Simulation summary

## non-crystalline In-Ga oxide of metal composition In:Ga = 1:5, Ga atom (with a share of the trapped electrons; neighbours O at 1.97, 2.00, 2.08 and 2.10 Å; nearest metal Ga at 2.52 Å; 1.55 Å from the defect) at an O vacancy with one H 2.2 Å away (charge -1; as H on metal; the missing O was bonded to 3 Ga; the metals nearest to the vacant site are Ga at 1.5 Å, Ga at 1.6 Å, Ga at 2.2 Å, In at 3.2 Å and Ga at 3.4 Å)
DFT (r2SCAN) results
remark: not checked against measurements; a learned potential made the glass; metals trap two of the electrons, and in HSE06 such forms are almost never as stable as charge +1; without the cell's charged background, about 0.2 eV higher per unit of positive charge; with the core hole its sign may differ
Ga 1s binding energy shift in the initial-state approximation, relative to the Ga mean in the pristine film: 0.25 eV
initial-state contribution to the Ga 1s binding energy shift, referenced to the same atom with no defect present: -0.10 eV

## glassy Ga2O3, Ga atom (bonded to 4 O; 3.27 Å from the defect) at an O vacancy (charge 0; the missing O was bonded to 3 Ga; nearest metals Ga at 1.6 Å, Ga at 1.8 Å, Ga at 2.1 Å, Ga at 3.1 Å and Ga at 3.3 Å)
DFT (r2SCAN) results
remark: not checked against measurements; a learned potential made the glass; with the core hole its sign may differ
Ga 1s binding energy shift in the initial-state approximation, relative to the Ga mean in the pristine film: 0.31 eV
initial-state contribution to the Ga 1s binding energy shift, referenced to the same atom with no defect present: 0.01 eV